Simulation summary

formula & space group & theory & remark & formation enthalpy [eV/atom] \\
\hline
TiBiRu2O6 & R3 & revPBE & doubtful: it includes the strain energy of another functional's geometry & -1.17 \\